Relaxed structures from a DFT study of these cases:
- a layer of atomic F on the W(110) surface; 10.5 F atoms/nm²
- subsurface interstitial F under the W(110) surface
- inward diffusion of F at the W(110) surface
- outward diffusion of F at the W(110) surface
- the transition state for diffusion of F into the W(110) surface

They can include metastable forms, forms that only their symmetry keeps from distorting, and reference structures, such as a clean host or a free molecule. Many lattices were held, and may come from another functional. Learned potentials proposed many of the starting structures, and made any amorphous part.

A slab (6 F and 48 W atoms), relaxed in rev-vdW-DF2 with the first 16 atoms held:
54
Lattice="7.7703 0 0 -2.5901 7.3259 0 0 0 24.7" pbc="T T F"
W 0 0 5.5
W 2.59 0.916 5.5
W 5.18 1.831 5.5
W 0 2.747 5.5
W 2.59 3.663 5.5
W 5.18 4.579 5.5
W 0 5.494 5.5
W 2.59 6.41 5.5
W 3.885 0 7.743
W 6.475 0.916 7.743
W 1.295 1.831 7.743
W 3.885 2.747 7.743
W -1.295 3.663 7.743
W 1.295 4.579 7.743
W 3.885 5.494 7.743
W -1.295 6.41 7.743
W 0 0.002 9.99
W 2.589 0.915 9.992
W 5.181 1.832 9.992
W 0 2.745 9.99
W 2.591 3.665 9.99
W 5.179 4.578 9.992
W 0.001 5.495 9.992
W 2.59 6.408 9.99
W 3.888 0.001 12.227
W 6.477 0.914 12.235
W 1.293 1.833 12.235
W 3.883 2.747 12.227
W -1.292 3.664 12.227
W 1.297 4.577 12.235
W 3.883 5.496 12.235
W -1.298 6.41 12.227
W -0.006 0.015 14.512
W 2.592 0.915 14.456
W 5.179 1.832 14.455
W 0.007 2.731 14.512
W 2.584 3.678 14.512
W 5.182 4.578 14.456
W -0.001 5.495 14.455
W 2.597 6.394 14.512
W 3.922 0.043 16.602
W 3.849 2.704 16.603
W -1.258 3.706 16.602
W -1.332 6.367 16.602
W 6.364 0.909 16.753
W 1.407 1.838 16.753
W 1.183 4.572 16.753
W 3.997 5.501 16.753
F 1.287 0.356 18.278
F 6.483 2.392 18.278
F 3.877 4.019 18.278
F 1.303 6.054 18.278
F 1.295 3.205 18.391
F 3.885 6.868 18.391

A slab (6 F and 48 W atoms), relaxed in rev-vdW-DF2 with the first 16 atoms held:
54
Lattice="7.7703 0 0 -2.5901 7.3259 0 0 0 24.7" pbc="T T F"
W 0 0 5.5
W 2.59 0.916 5.5
W 5.18 1.831 5.5
W 0 2.747 5.5
W 2.59 3.663 5.5
W 5.18 4.579 5.5
W 0 5.494 5.5
W 2.59 6.41 5.5
W 3.885 0 7.743
W 6.475 0.916 7.743
W 1.295 1.831 7.743
W 3.885 2.747 7.743
W -1.295 3.663 7.743
W 1.295 4.579 7.743
W 3.885 5.494 7.743
W -1.295 6.41 7.743
W 0 0.001 9.992
W 2.589 0.916 9.991
W 5.181 1.831 9.99
W -0.001 2.747 9.99
W 2.592 3.663 9.991
W 5.18 4.578 9.993
W 0 5.496 9.987
W 2.59 6.409 9.987
W 6.476 0.914 12.235
W 1.288 1.832 12.232
W 3.892 2.747 12.232
W -1.296 3.665 12.235
W 1.293 4.58 12.222
W 3.893 5.495 12.234
W -1.302 6.41 12.234
W 1.297 7.324 12.222
W 2.582 0.911 14.448
W 2.599 3.668 14.447
W 5.19 1.848 14.483
W -0.009 2.73 14.483
W 5.194 4.586 14.539
W -0.006 5.481 14.462
W 2.597 6.424 14.463
W 5.167 7.318 14.539
W 3.904 0.029 16.585
W 1.376 1.866 16.614
W 3.804 2.713 16.615
W 1.276 4.55 16.585
W 3.824 5.499 16.695
W -1.234 6.404 16.693
W 6.371 0.924 16.769
W -1.191 3.655 16.769
F 1.009 0.558 18.22
F 4.17 4.019 18.222
F 1.29 5.953 18.229
F -1.285 5.093 18.341
F 3.869 6.812 18.342
F 6.477 2.289 18.379

A slab (6 F and 48 W atoms), relaxed in rev-vdW-DF2 with the first 16 atoms held:
54
Lattice="7.7703 0 0 -2.5901 7.3259 0 0 0 24.7" pbc="T T F"
W 0 0 5.5
W 2.59 0.916 5.5
W 5.18 1.831 5.5
W 0 2.747 5.5
W 2.59 3.663 5.5
W 5.18 4.579 5.5
W 0 5.494 5.5
W 2.59 6.41 5.5
W 3.885 0 7.743
W 6.475 0.916 7.743
W 1.295 1.831 7.743
W 3.885 2.747 7.743
W -1.295 3.663 7.743
W 1.295 4.579 7.743
W 3.885 5.494 7.743
W -1.295 6.41 7.743
W 2.59 0.916 9.991
W 5.18 1.83 9.989
W 0.001 2.748 9.993
W 2.591 3.663 9.992
W 5.181 4.58 9.992
W -0.001 5.495 9.993
W 2.591 6.41 9.991
W 5.178 7.324 9.988
W 3.888 0.001 12.224
W 6.476 0.914 12.235
W 1.293 1.83 12.221
W 3.885 2.75 12.238
W 6.47 3.662 12.226
W 1.299 4.579 12.225
W 3.89 5.493 12.234
W -1.295 6.409 12.239
W 2.59 0.926 14.476
W 5.188 1.837 14.474
W 0.014 2.766 14.452
W 2.604 3.659 14.48
W 5.176 4.577 14.525
W -0.004 5.484 14.452
W 2.581 6.389 14.477
W 5.173 7.314 14.502
W 6.512 0.966 16.613
W 1.279 1.842 16.614
W -1.278 3.617 16.628
W 1.237 7.309 16.556
W 3.794 5.473 16.714
W -1.196 6.415 16.727
W 3.891 2.745 16.761
W 1.293 4.571 16.767
F 1.276 0.522 18.317
F 3.961 1.226 18.285
F -1.436 5.001 18.263
F 3.865 6.95 18.251
F 3.951 4.099 18.366
F 1.232 4.552 18.679

A slab (6 F and 48 W atoms), relaxed in rev-vdW-DF2 with the first 16 atoms held:
54
Lattice="7.7703 0 0 -2.5901 7.3259 0 0 0 24.7" pbc="T T F"
W 0 0 5.5
W 2.59 0.916 5.5
W 5.18 1.831 5.5
W 0 2.747 5.5
W 2.59 3.663 5.5
W 5.18 4.579 5.5
W 0 5.494 5.5
W 2.59 6.41 5.5
W 3.885 0 7.743
W 6.475 0.916 7.743
W 1.295 1.831 7.743
W 3.885 2.747 7.743
W -1.295 3.663 7.743
W 1.295 4.579 7.743
W 3.885 5.494 7.743
W -1.295 6.41 7.743
W 0.001 0.002 9.99
W 2.588 0.914 9.991
W 5.181 1.835 9.989
W 0 2.745 9.995
W 2.59 3.665 9.991
W 5.18 4.576 9.991
W 0.001 5.496 9.991
W 2.587 6.41 9.991
W 3.88 -0.001 12.227
W 6.478 0.913 12.23
W 1.292 1.835 12.232
W 3.882 2.749 12.228
W -1.285 3.666 12.236
W 1.29 4.577 12.238
W 3.892 5.491 12.22
W -1.292 6.404 12.231
W 0.013 0.014 14.46
W 2.573 0.908 14.477
W 5.198 1.864 14.458
W 0.012 2.768 14.528
W 2.582 3.656 14.471
W 5.194 4.585 14.49
W 2.578 6.392 14.454
W -0.02 5.479 14.55
W 3.986 0.062 16.585
W 6.445 0.871 16.576
W 3.862 2.642 16.628
W 3.916 5.589 16.589
W 1.406 1.848 16.697
W 1.362 4.497 16.725
W 6.401 3.73 16.814
W -1.417 6.39 16.783
F -0.552 2.076 18.113
F 0.858 6.149 18.123
F 2.917 4.806 18.23
F 1.4 0.478 18.323
F 4.927 3.141 18.31
F -1.259 5.054 18.447

A slab (6 F and 48 W atoms), relaxed in rev-vdW-DF2 with the first 16 atoms held:
54
Lattice="7.7703 0 0 -2.5901 7.3259 0 0 0 24.7" pbc="T T F"
W 0 0 5.5
W 2.59 0.916 5.5
W 5.18 1.831 5.5
W 0 2.747 5.5
W 2.59 3.663 5.5
W 5.18 4.579 5.5
W 0 5.494 5.5
W 2.59 6.41 5.5
W 3.885 0 7.743
W 6.475 0.916 7.743
W 1.295 1.831 7.743
W 3.885 2.747 7.743
W -1.295 3.663 7.743
W 1.295 4.579 7.743
W 3.885 5.494 7.743
W -1.295 6.41 7.743
W 0.003 0.002 9.995
W 2.595 0.913 9.986
W 5.183 1.829 9.989
W -0.002 2.748 9.993
W 2.589 3.661 9.988
W 5.179 4.576 9.997
W -0.001 5.493 9.989
W 2.592 6.411 9.99
W 6.472 0.908 12.238
W 1.299 1.827 12.226
W 3.891 2.744 12.236
W -1.291 3.671 12.231
W 1.302 4.595 12.217
W 3.888 5.496 12.229
W -1.298 6.412 12.237
W 1.282 7.313 12.227
W 5.119 1.785 14.432
W 0.109 2.799 14.386
W 7.732 0.009 14.53
W 2.563 0.882 14.489
W 2.624 3.682 14.455
W 5.21 4.601 14.512
W -0.03 5.505 14.537
W 2.59 6.397 14.494
F 6.506 2.464 15.98
W 3.949 0.004 16.691
W 1.428 1.97 16.668
W 3.748 2.653 16.667
W 1.235 4.573 16.676
W 3.975 5.453 16.667
W 6.298 0.577 16.911
W -1.418 6.545 16.852
W -1.121 4.081 17.178
F 1.006 0.762 18.334
F 6.469 2.223 18.339
F 4.199 3.988 18.266
F 1.294 5.947 18.321
F -1.279 5.376 18.713

A slab (6 F and 48 W atoms), relaxed in rev-vdW-DF2 with the first 16 atoms held:
54
Lattice="7.7703 0 0 -2.5901 7.3259 0 0 0 24.7" pbc="T T F"
W 0 0 5.5
W 2.59 0.916 5.5
W 5.18 1.831 5.5
W 0 2.747 5.5
W 2.59 3.663 5.5
W 5.18 4.579 5.5
W 0 5.494 5.5
W 2.59 6.41 5.5
W 3.885 0 7.743
W 6.475 0.916 7.743
W 1.295 1.831 7.743
W 3.885 2.747 7.743
W -1.295 3.663 7.743
W 1.295 4.579 7.743
W 3.885 5.494 7.743
W -1.295 6.41 7.743
W 2.582 0.913 9.993
W 5.188 1.834 9.993
W -0.004 2.748 10.003
W 2.584 3.669 9.982
W 5.191 4.599 9.98
W -0.011 5.474 9.98
W 2.595 6.404 9.982
W -2.586 7.325 10.003
W 3.909 2.884 12.124
W 1.27 7.189 12.124
W 1.285 4.564 12.249
W 3.894 5.508 12.249
W 6.495 0.916 12.257
W 1.275 1.831 12.257
W -1.285 3.664 12.272
W -1.306 6.408 12.272
F 3.885 1.374 13.534
W 0.058 2.764 14.541
W 5.122 7.308 14.541
W 2.577 3.694 14.55
W 5.207 4.588 14.569
W -0.029 5.484 14.57
W 2.602 6.378 14.55
W 2.357 0.815 14.788
W 5.413 1.931 14.788
W 4.016 0.021 16.725
W 3.754 2.725 16.725
W 1.22 4.512 16.694
W 3.959 5.56 16.694
W 6.414 0.877 16.84
W 1.355 1.869 16.84
W -1.171 3.713 16.924
W -1.421 6.358 16.925
F 3.959 4.159 18.302
F 1.218 5.912 18.301
F 1.241 0.51 18.466
F 6.531 2.234 18.465
F -1.297 5.036 18.571

A slab (6 F and 48 W atoms), relaxed in rev-vdW-DF2 with the first 16 atoms held:
54
Lattice="7.7703 0 0 -2.5901 7.3259 0 0 0 24.7" pbc="T T F"
W 0 0 5.5
W 2.59 0.916 5.5
W 5.18 1.831 5.5
W 0 2.747 5.5
W 2.59 3.663 5.5
W 5.18 4.579 5.5
W 0 5.494 5.5
W 2.59 6.41 5.5
W 3.885 0 7.743
W 6.475 0.916 7.743
W 1.295 1.831 7.743
W 3.885 2.747 7.743
W -1.295 3.663 7.743
W 1.295 4.579 7.743
W 3.885 5.494 7.743
W -1.295 6.41 7.743
W 7.749 0.009 9.985
W 2.588 0.91 9.994
W 5.195 1.853 9.981
W -0.005 2.738 10
W 2.605 3.646 9.985
W 5.174 4.572 9.996
W -0.008 5.482 9.981
W 2.583 6.411 9.996
W 3.974 0.132 12.172
W 1.405 4.416 12.194
W -1.484 6.455 12.189
W 6.475 0.943 12.274
W 1.31 1.815 12.278
W 3.911 2.754 12.268
W 6.466 3.642 12.26
W 3.865 5.5 12.268
F 0.303 5.926 13.058
W 0.029 0.009 14.556
W 2.583 0.942 14.626
W 5.202 1.862 14.555
W 0.003 2.754 14.588
W 2.578 3.674 14.561
W 5.189 4.584 14.551
W 2.629 6.438 14.581
W -0.05 5.427 15.024
W 6.427 0.919 16.733
W 1.373 1.819 16.748
W 3.859 2.73 16.722
W 3.929 5.555 16.662
W 4.008 0.067 16.753
W 6.433 3.626 16.913
W 1.377 4.466 16.898
W -1.449 6.401 16.986
F 3.311 4.36 18.301
F 0.981 6.043 18.324
F 6.774 2.138 18.432
F 1.352 0.552 18.479
F -1.384 4.953 18.57

A slab (6 F and 48 W atoms), relaxed in rev-vdW-DF2 with the first 16 atoms held:
54
Lattice="7.7703 0 0 -2.5901 7.3259 0 0 0 24.7" pbc="T T F"
W 0 0 5.5
W 2.59 0.916 5.5
W 5.18 1.831 5.5
W 0 2.747 5.5
W 2.59 3.663 5.5
W 5.18 4.579 5.5
W 0 5.494 5.5
W 2.59 6.41 5.5
W 3.885 0 7.743
W 6.475 0.916 7.743
W 1.295 1.831 7.743
W 3.885 2.747 7.743
W -1.295 3.663 7.743
W 1.295 4.579 7.743
W 3.885 5.494 7.743
W -1.295 6.41 7.743
W 0.002 0.002 10.01
W 2.576 0.919 9.97
W 5.187 1.844 9.99
W -0.001 2.751 10.005
W 2.589 3.662 10.007
W 5.184 4.584 10.002
W -0.017 5.47 9.971
W 2.598 6.4 9.969
W 1.238 7.239 12.028
W 6.499 0.939 12.233
W 3.897 2.798 12.227
W 1.31 1.835 12.275
W -1.287 3.676 12.262
W 1.285 4.574 12.261
W 3.884 5.502 12.259
W -1.31 6.41 12.279
F 4.186 0.577 13.896
W 7.686 0.014 14.541
W 0.026 2.782 14.549
W 2.598 3.63 14.541
W 5.22 4.617 14.593
W -0.038 5.489 14.596
W 2.656 6.26 14.615
W 2.327 0.9 14.734
W 5.327 2.055 14.707
W 3.737 2.688 16.748
W 1.227 4.512 16.725
W 3.943 5.545 16.743
W 6.355 0.869 16.763
W 1.343 1.868 16.846
W 1.378 7.315 16.817
W -1.186 3.738 16.904
W -1.434 6.384 16.912
F 3.957 4.11 18.331
F 6.546 2.22 18.403
F 1.205 5.867 18.369
F 1.22 0.525 18.474
F -1.305 5.055 18.568

A slab (6 F and 48 W atoms), relaxed in rev-vdW-DF2 with the first 16 atoms held:
54
Lattice="7.7703 0 0 -2.5901 7.3259 0 0 0 24.7" pbc="T T F"
W 0 0 5.5
W 2.59 0.916 5.5
W 5.18 1.831 5.5
W 0 2.747 5.5
W 2.59 3.663 5.5
W 5.18 4.579 5.5
W 0 5.494 5.5
W 2.59 6.41 5.5
W 3.885 0 7.743
W 6.475 0.916 7.743
W 1.295 1.831 7.743
W 3.885 2.747 7.743
W -1.295 3.663 7.743
W 1.295 4.579 7.743
W 3.885 5.494 7.743
W -1.295 6.41 7.743
W 2.596 0.907 9.983
W 5.184 1.831 10.001
W -0.006 2.745 9.998
W 2.597 3.665 9.994
W 5.178 4.58 10
W -0.009 5.502 9.98
W 2.602 6.433 9.98
W 5.168 7.307 9.985
W 1.283 1.683 12.125
W 1.315 4.735 12.11
W 3.894 0.019 12.256
W 6.472 0.91 12.276
W 3.918 2.745 12.258
W 6.447 3.657 12.26
W 3.893 5.489 12.272
W -1.306 6.388 12.265
F 1.278 3.227 13.482
W 2.599 6.409 14.532
W 7.762 0.006 14.553
W 2.598 0.864 14.574
W 5.145 1.805 14.566
W 5.237 4.611 14.585
W -0.033 5.523 14.589
W 2.827 3.682 14.746
W -0.218 2.686 14.767
W 3.988 0.009 16.741
W 1.407 1.834 16.729
W 1.221 4.512 16.671
W 3.951 5.582 16.734
W 6.362 0.86 16.804
W 3.822 2.688 16.834
W -1.232 3.668 16.93
W -1.403 6.384 16.883
F 1.239 5.915 18.31
F 1.218 0.541 18.408
F 3.98 4.173 18.356
F 6.546 2.172 18.463
F -1.259 5.101 18.553

A slab (6 F and 48 W atoms), relaxed in rev-vdW-DF2 with the first 16 atoms held:
54
Lattice="7.7703 0 0 -2.5901 7.3259 0 0 0 24.7" pbc="T T F"
W 0 0 5.5
W 2.59 0.916 5.5
W 5.18 1.831 5.5
W 0 2.747 5.5
W 2.59 3.663 5.5
W 5.18 4.579 5.5
W 0 5.494 5.5
W 2.59 6.41 5.5
W 3.885 0 7.743
W 6.475 0.916 7.743
W 1.295 1.831 7.743
W 3.885 2.747 7.743
W -1.295 3.663 7.743
W 1.295 4.579 7.743
W 3.885 5.494 7.743
W -1.295 6.41 7.743
W 0.002 0.001 9.995
W 2.594 0.914 9.986
W 5.183 1.829 9.989
W -0.002 2.748 9.994
W 2.589 3.662 9.989
W 5.178 4.576 9.996
W -0.002 5.493 9.989
W 2.592 6.412 9.988
W 6.471 0.91 12.239
W 1.296 1.827 12.229
W 3.89 2.744 12.235
W -1.293 3.669 12.23
W 1.302 4.594 12.218
W 3.888 5.496 12.229
W -1.298 6.413 12.233
W 1.283 7.313 12.225
W 5.115 1.78 14.437
W 0.093 2.796 14.398
W 7.733 0.004 14.524
W 2.569 0.89 14.484
W 2.621 3.676 14.453
W 5.209 4.595 14.512
W -0.023 5.512 14.527
W 2.589 6.405 14.496
F 6.46 2.441 15.997
W 1.416 1.975 16.65
W 3.956 0.003 16.701
W 3.742 2.648 16.692
W 1.244 4.57 16.673
W 3.949 5.43 16.657
W -1.366 6.533 16.783
W 6.409 0.528 16.958
W -1.115 4.085 17.154
F 0.566 0.824 18.231
F 6.228 2.378 18.345
F 4.101 4.044 18.278
F 1.374 5.916 18.325
F -1.268 5.412 18.673

A slab (6 F and 48 W atoms), relaxed in rev-vdW-DF2 with the first 16 atoms held:
54
Lattice="7.7703 0 0 -2.5901 7.3259 0 0 0 24.7" pbc="T T F"
W 0 0 5.5
W 2.59 0.916 5.5
W 5.18 1.831 5.5
W 0 2.747 5.5
W 2.59 3.663 5.5
W 5.18 4.579 5.5
W 0 5.494 5.5
W 2.59 6.41 5.5
W 3.885 0 7.743
W 6.475 0.916 7.743
W 1.295 1.831 7.743
W 3.885 2.747 7.743
W -1.295 3.663 7.743
W 1.295 4.579 7.743
W 3.885 5.494 7.743
W -1.295 6.41 7.743
W 7.759 0.006 9.971
W 2.598 0.926 9.984
W 5.184 1.838 10.003
W -0.002 2.747 10.007
W 2.592 3.665 10.003
W 5.165 4.559 9.977
W 0.009 5.484 9.972
W 2.591 6.409 10.007
W -1.343 6.34 12.035
W 3.916 0.02 12.221
W 1.305 1.864 12.231
W 3.898 2.757 12.249
W 6.486 0.912 12.271
W 6.478 3.652 12.281
W 1.288 4.581 12.273
W 3.879 5.48 12.266
F -0.93 6.797 13.975
W 2.615 3.657 14.545
W 2.537 6.397 14.533
W 7.577 0.011 14.633
W 2.714 1.084 14.587
W 5.201 1.857 14.557
W 0.016 2.665 14.584
W 5.165 4.539 14.596
W 0.083 5.217 14.765
W 3.934 0.023 16.698
W 1.373 1.772 16.735
W 3.872 5.477 16.729
W 6.343 0.829 16.775
W 3.814 2.717 16.773
W 1.271 4.44 16.811
W 6.462 3.58 16.904
W -1.492 6.283 16.985
F 0.763 5.998 18.238
F 1.208 0.479 18.439
F 6.682 2.074 18.44
F 3.646 4.159 18.39
F -1.465 4.802 18.59

A slab (6 F and 48 W atoms), relaxed in rev-vdW-DF2 with the first 16 atoms held:
54
Lattice="7.7703 0 0 -2.5901 7.3259 0 0 0 24.7" pbc="T T F"
W 0 0 5.5
W 2.59 0.916 5.5
W 5.18 1.831 5.5
W 0 2.747 5.5
W 2.59 3.663 5.5
W 5.18 4.579 5.5
W 0 5.494 5.5
W 2.59 6.41 5.5
W 3.885 0 7.743
W 6.475 0.916 7.743
W 1.295 1.831 7.743
W 3.885 2.747 7.743
W -1.295 3.663 7.743
W 1.295 4.579 7.743
W 3.885 5.494 7.743
W -1.295 6.41 7.743
W 0.002 0.002 9.989
W 2.588 0.914 9.992
W 5.18 1.833 9.991
W 0 2.746 9.991
W 2.592 3.665 9.992
W 5.178 4.577 9.989
W 0.004 5.496 9.991
W 2.586 6.408 9.991
W 3.883 0.004 12.233
W 6.472 0.916 12.222
W 1.301 1.83 12.237
W 3.879 2.749 12.237
W -1.292 3.662 12.223
W 1.296 4.574 12.233
W 3.884 5.497 12.227
W -1.294 6.408 12.227
W 0.016 0.009 14.477
W 2.591 0.92 14.522
W 5.169 1.828 14.467
W 0.01 2.75 14.467
W 2.589 3.658 14.522
W 5.163 4.569 14.477
W 0.015 5.494 14.473
W 2.575 6.41 14.472
W 6.429 0.844 16.599
W -1.25 3.734 16.599
W -1.353 6.348 16.649
W 3.981 0.025 16.696
W 1.233 1.926 16.72
W 3.947 2.651 16.72
W 1.198 4.551 16.696
W 3.942 5.555 16.65
F 2.076 0.347 18.068
F 3.1 4.231 18.068
F -0.21 1.449 18.259
F 5.388 3.128 18.259
F 1.294 5.952 18.296
F 5.179 5.949 18.36
